We ran r2SCAN on the Si_i defect in low quartz (SiO2) (most stable geometry for each charge state) (remark: a doubtful state; the supercell may bias an open shell's anisotropy; depends on the cell's size; not checked against measurements) and found that its lowest principal elastic dipole moment at charge +1 and EF = Ev (positive sign: defect expands the lattice) is -1.2 eV, its middle of the three eigenvalues of the elastic dipole P, charge state q = +1, Fermi level pinned at the VBM, P > 0 for expansion is 11.2 eV and its largest eigenvalue of the defect force-dipole tensor at charge +1, with the Fermi level at the valence band edge (positive when the defect expands the lattice) is 19.4 eV.

When the elementary step SiH2F2* + * → SiHF2* + H* on tetragonal WSi2(112) with Si termination is calculated with optB88-vdW//rev-vdW-DF2 (remark: the same calculation in rev-vdW-DF2 missed its lab check), the Ea from the adsorbed reactant is 0.51 eV and the apparent activation energy relative to the gas-phase reactant is 0.20 eV.

When the reaction Pt(MeCp)(CH2)(CH3)2* → Pt(MeCp)(CH3)2* + CH2* on Si-terminated PtSi(011) (axes b < a < c) is calculated with harmonic transition-state theory on RPBE//rev-vdW-DF2 (remark: the barrier may be far too high, as the path may not begin at the reactant's lowest pose), the decadic logarithm of the forward rate coefficient in s⁻¹ at 200 °C is 3.6, the decadic logarithm of the forward rate coefficient in s⁻¹ at 300 °C is 5.4, the decadic logarithm of the forward rate coefficient in s⁻¹ at 400 °C is 6.6 and the log10 of the reverse reaction rate per site in s⁻¹ at unit coverages and 300 °C is 2.9.

We ran PBEsol + Boltzmann transport with a constant mean free path on Ti2CS MAX phase (r2SCAN-optimized geometry) (remark: the same calculation in r2SCAN missed its lab check) and found that its ordinary RH at 295 K (H ∥ a, low-field limit, negative if electron-like) is -20.6 ×10⁻¹⁰ m³/C, its low-field ordinary Hall coefficient RH at 295 K for B ∥ c is -7.37 ×10⁻¹⁰ m³/C and its directionally averaged low-field Hall coefficient R0 at T = 295 K is -16.2 ×10⁻¹⁰ m³/C.

When gaseous RhOI (name: iodooxorhodium) is calculated with ωB97M-V//ωB97X-D3(BJ), the ground-state spin multiplicity (2S + 1) is 3.

We ran r2SCAN ΔSCF on r2SCAN+rVV10 geometries on an O atom (bonded to Ru) of intact adsorbed RuO4 on bare W(110) (coverage 0.88 per nm²) (remark: not checked against measurements; partly dissociated, with a bond stretched by over 18%; at best metastable, as a reacted form is lower; a charge-transfer final state, so the main line may lie higher) and found that its O 1s BE shift (after adding the work function of the surface without adsorbates, reference: O attached to Ru in RuO4 vapor) is -4.40 eV and its final-state term of ΔBE(O 1s) vs. O bonded to Ru in gas-phase RuO4, after adding the work function Φ of the adsorbate-free surface is -3.62 eV.

We ran r2SCAN+rVV10 on a free-standing (01-11) film of 6 cation layers cut from hexagonal (P-3m1) La2O3 (Miller indices referred to a 3.9 × 3.9 × 6.1 Å cell, 2×1 surface cell, 5 H2O adsorbed per 55 Å² cell on each surface) (remark: not checked against measurements) and found that its mean d(M–H2O) for surface H2O bonded to 1 cation is 2.72 Å, its mean Bader charge qB of surface H2O ligands bound to 1 metal centre is -0.06 e, its mean bond distance from surface H2O to its 2 neighbouring cations is 2.81 Å and its mean Bader charge qB of surface H2O species shared by 2 metal centres is -0.04 e.

We ran r2SCAN+rVV10 on the reaction MoF6 → MoF5* + F* (opening one of the surface's Si-N bonds) on β-Si3N4(0001) surface terminated with 6.0 OH nm⁻² and 6.0 NH nm⁻² (simulation cell cross-section 1.50 nm²) (remark: other bonds change too; the slab has a lower form) and found that its length of the new Mo-N bond in the product is 1.98 Å and its length of the new F-Si bond in the product is 1.61 Å.